DFT results

hybrid DFT (HSE06) predicts that In on Ga's site next to a vacancy of Ga in wurtzite GaN (space group P63mc) (charge -1, spin 1, about Cs symmetry, nucleus: Ga with 4 N at 1.85 to 1.98 Å, 3.3 Å from the atom with the most spin, mean of 2 alike) has a ⁶⁹Ga quadrupolar coupling constant CQ of -26.1 MHz, a η of 0.30, a ∫(ρ↑ − ρ↓) dV over the atom's Voronoi cell of -0.001 electrons, a local s-channel spin population (PAW-sphere projection) of -0.001 electrons, a PAW-sphere p spin population of the atom of -0.001 electrons and an atomic d spin population ρd (PAW sphere) of 0.001 electrons.